First-principles data

Q: What does HSE06 give for Hf2Sn (I4/mmm)?
A: The ΔH_f is -0.36 eV per atom.

Q: What does HSE06 give for In₄Ga₃P₃As₄ (R3m)?
A: The ΔH_f is -0.37 eV per atom.

Q: What does r2SCAN give for Ca₂Mg₂AsTe₂Cl (Imm2)?
A: The ΔH_f is -1.46 eV per atom.

Task: estimate the SCAN result for Sr₂MgH₆ (P3̄m1).
Answer: ΔH_f -0.55 eV per atom

Q: What does HSE06 give for BaMgGaSn2 (I-4m2)?
A: The ΔH_f is -0.44 eV per atom.

Task: estimate the SevenNet-0 (machine-learned potential) result for In₃AlP₂As₂ (C2).
Answer: ΔH_f -0.31 eV per atom

Task: estimate the r2SCAN result for SrZn₄Si₃ (P4/mmm).
Answer: ΔH_f -0.19 eV per atom

Q: What does AM05 give for RbZnSbCl₆ (P312)?
A: The ΔH_f is -1.17 eV per atom.

Task: estimate the MS1 result for Cs3Sc2AlSb3H3 (R3).
Answer: ΔH_f -0.49 eV per atom

Task: estimate the optB88-vdW result for W3Ta (Ama2) (remark: doubtful: it includes the strain energy of another functional's geometry).
Answer: ΔH_f 0.05 eV per atom

Task: estimate the PET-OMAD-S (machine-learned potential) result for TiZn₂Al (P4/mmm).
Answer: ΔH_f -0.34 eV per atom

Q: What does r2SCAN give for Ti₃Mg₂ (R3̄m)?
A: The ΔH_f is 0.21 eV per atom.